{"compound": "lanthanum gallogermanate (La₃Ga₅GeO₁₄)", "space_group": "P321, #150", "method": "HSE06 hybrid DFT", "clamped-ion dielectric permittivity ε(∞)": 3.61, "real part of the refractive index": 1.90, "Δn": 0.006, "reflectance in the transparent region below the gap": 0.096, "electronic dipole polarizability [Å³ per formula unit]": 33.0}
{"compound": "layered hexagonal MgMoN₂", "method": "HSE06 hybrid DFT", "clamped-ion dielectric permittivity ε(∞)": 10.8, "real part of the refractive index": 3.29, "Δn": 1.191, "reflectance in the transparent region below the gap": 0.285, "electronic dipole polarizability [Å³ per formula unit]": 7.06}
{"compound": "PbLa3VO8", "space_group": "Cmcm", "method": "r2SCAN meta-GGA", "clamped-ion dielectric permittivity ε(∞)": 4.43, "ionic permittivity": 13.8, "real part of the refractive index": 2.10, "Δn": 0.021, "reflectance in the transparent region below the gap": 0.127, "electronic dipole polarizability [Å³ per formula unit]": 26.6}
{"compound": "In2Si2O7", "space_group": "C2/m", "method": "HSE06 hybrid DFT", "clamped-ion dielectric permittivity ε(∞)": 3.11, "real part of the refractive index": 1.76, "Δn": 0.076, "reflectance in the transparent region below the gap": 0.076, "electronic dipole polarizability [Å³ per formula unit]": 13.0}
{"compound": "perovskite Mn₂CrSbO₆", "method": "r²SCAN+U and HSE06", "clamped-ion dielectric permittivity ε(∞)": 4.46, "ionic permittivity": 19.8, "real part of the refractive index": 2.11, "Δn": 0.006, "reflectance in the transparent region below the gap": 0.128, "electronic dipole polarizability [Å³ per formula unit]": 13.6}
{"compound": "Ca₃CuRhO₆", "space_group": "C2/c, #15", "method": "PBEsol+U", "clamped-ion dielectric permittivity ε(∞)": 7.55, "ionic permittivity": 10.6, "real part of the refractive index": 2.75, "Δn": 0.564, "reflectance in the transparent region below the gap": 0.217, "electronic dipole polarizability [Å³ per formula unit]": 21.4}
{"compound": "Ba₂MoF₈", "space_group": "C2/m, #12", "method": "r²SCAN+U and HSE06", "remark": "has imaginary modes", "clamped-ion dielectric permittivity ε(∞)": 2.21, "real part of the refractive index": 1.49, "Δn": 0.055, "reflectance in the transparent region below the gap": 0.038, "electronic dipole polarizability [Å³ per formula unit]": 13.8, "ω_LO,max [cm^-1]": 654}
{"compound": "Mg₂InVN₄", "space_group": "Pmn2₁, #31", "method": "r2SCAN meta-GGA", "clamped-ion dielectric permittivity ε(∞)": 5.81, "ionic permittivity": 6.02, "real part of the refractive index": 2.41, "Δn": 0.272, "reflectance in the transparent region below the gap": 0.171, "electronic dipole polarizability [Å³ per formula unit]": 15.1}
{"compound": "Sr₃Co₂O₅Cl₂", "space_group": "Imm2, #44", "method": "r²SCAN+U and HSE06", "clamped-ion dielectric permittivity ε(∞)": 4.65, "ionic permittivity": 15.3, "real part of the refractive index": 2.16, "Δn": 0.298, "reflectance in the transparent region below the gap": 0.134, "electronic dipole polarizability [Å³ per formula unit]": 24.1}
{"compound": "high-temperature La₂WO₆", "method": "HSE06 hybrid DFT", "clamped-ion dielectric permittivity ε(∞)": 4.03, "real part of the refractive index": 2.01, "Δn": 0.016, "reflectance in the transparent region below the gap": 0.112, "electronic dipole polarizability [Å³ per formula unit]": 16.3}
{"compound": "Ag₃Ni₂F₇", "space_group": "I4/mmm, #139", "method": "HSE06 hybrid DFT", "clamped-ion dielectric permittivity ε(∞)": 2.79, "real part of the refractive index": 1.67, "Δn": 0.012, "reflectance in the transparent region below the gap": 0.063, "electronic dipole polarizability [Å³ per formula unit]": 13.9}
{"compound": "Bi3GaO6", "space_group": "Cmc21", "method": "HSE06 hybrid DFT", "clamped-ion dielectric permittivity ε(∞)": 5.27, "real part of the refractive index": 2.30, "Δn": 0.073, "reflectance in the transparent region below the gap": 0.155, "electronic dipole polarizability [Å³ per formula unit]": 21.6}
{"compound": "Bi₂TeO₆", "space_group": "Cmce, #64", "method": "r2SCAN meta-GGA", "remark": "has imaginary modes", "clamped-ion dielectric permittivity ε(∞)": 5.42, "real part of the refractive index": 2.33, "Δn": 0.115, "reflectance in the transparent region below the gap": 0.159, "electronic dipole polarizability [Å³ per formula unit]": 17.2, "ω_LO,max [cm^-1]": 774}
{"compound": "Ca₅Al₂Si₃O₁₄", "space_group": "C2/c, #15", "method": "r2SCAN meta-GGA", "clamped-ion dielectric permittivity ε(∞)": 3.27, "ionic permittivity": 12.2, "real part of the refractive index": 1.81, "Δn": 0.015, "reflectance in the transparent region below the gap": 0.083, "electronic dipole polarizability [Å³ per formula unit]": 25.7}
{"compound": "GaGeAsS", "space_group": "P3m1", "method": "r²SCAN and r²SCAN+rVV10", "clamped-ion dielectric permittivity ε(∞)": 8.34, "ionic permittivity": 1.66, "real part of the refractive index": 2.89, "Δn": 0.489, "reflectance in the transparent region below the gap": 0.236, "electronic dipole polarizability [Å³ per formula unit]": 15.6}
{"compound": "vanadium dioxyfluoride (VO₂F)", "space_group": "Pnma, #62", "method": "r²SCAN and r²SCAN+rVV10", "clamped-ion dielectric permittivity ε(∞)": 4.10, "ionic permittivity": 7.65, "real part of the refractive index": 2.03, "Δn": 0.421, "reflectance in the transparent region below the gap": 0.115, "electronic dipole polarizability [Å³ per formula unit]": 5.70}